First-principles data

| Crystal | Theory | Remark | Result |
|---|---|---|---|
| orthorhombic TiP2S6(110) on orthorhombic Ag2GeS3(100) | r2SCAN+rVV10 | - | work of separation 0.18 J/m²; shortest distance across 2.77 Å; interface dipole -0.15 eV |
| cubic Na(110) on hexagonal WS2(0001) | r2SCAN+rVV10 | this method failed a lab check: work of separation | work of separation 0.59 J/m² |
| tetragonal W5Si3(101) on monoclinic Nb6C5(11-1) | r2SCAN+rVV10 | - | work of separation 4.87 J/m²; shortest distance across 2.06 Å; contact potential 0.78 eV |
| trigonal Si3N4(10-10) on cubic Li2AgSb(110) | r2SCAN+rVV10 | - | work of separation 1.54 J/m²; shortest distance across 1.91 Å; interface dipole 0.96 eV |
| hexagonal Li3N(10-10) on cubic AlSb(110) | r2SCAN+rVV10 | - | work of separation 0.71 J/m²; shortest distance across 1.81 Å; interface dipole -1.45 eV |
| orthorhombic BiInO3(100) on cubic CdTe(110) | r2SCAN+rVV10 | - | work of separation 0.46 J/m²; shortest distance across 2.21 Å; interface dipole -0.36 eV |
| tetragonal IrO2(110) on cubic TiN(100) | r2SCAN+rVV10 | - | work of separation 2.48 J/m²; shortest distance across 1.89 Å; contact potential 3.23 eV |
| cubic Ir2P(110) on orthorhombic Ag2GeO3(001) | r2SCAN+rVV10 | this method failed a lab check: work of separation | work of separation 2.04 J/m² |
| W2C(101) covered by Ga(010) | r2SCAN+rVV10 | - | work of separation 3.07 J/m²; contact angle 0 degrees; spacing 1.63 Å |
| orthorhombic CuSbS2(001) on rhombohedral Bi2Se3(0001) | r2SCAN+rVV10 | - | work of separation 0.33 J/m²; shortest distance across 3.38 Å; interface dipole -0.37 eV |
| BP(110) covered by Sn(100) | r2SCAN+rVV10 | this method failed its lab check | work of separation 1.07 J/m²; work of adhesion (at most twice the metal's surface energy) 1.07 J/m² |
| W(110) (Im-3m) on hexagonal InN(10-10) | r2SCAN+rVV10 | this method failed a lab check: work of separation | work of separation 3.17 J/m² |